monoclinic Hf3S8Sn2(100) (space group C2/m), outermost layer Sn, subsurface 4 S, from the bulk band edges / DFT (r2SCAN) / ionisation energy 5.0 eV
chalcopyrite As2GeZn(110) (space group I-42d), outermost layer As2GeZn, subsurface As2GeZn / DFT (r2SCAN) / computed band gap at the surface 0.45 eV